| crystal | space group | case | method | remark | result |
|---|---|---|---|---|---|
| Al3Ni2 | P-3m1 | vacancy-mediated lanthanum diffusion, Al-site substitutional–vacancy pair, vacancy also on the Al site | r²SCAN | - | Bader charge of La (in the lowest state) 1.43 e; magnetic moment of La (in the lowest state) 0 μB; relaxation volume (in the lowest state) 3.2 Å³; shortest La-Ni distance (in the lowest state) 2.66 Å; shortest La-Al distance (in the lowest state) 3.15 Å |
| interstitial La in amorphous La2Si2O7 | - | q = +3, ensemble mean over amorphous models, lowest-energy site in each | r²SCAN | a learned potential made the glass | Bader charge of La 2.22 e; net spin moment 0.0 μB |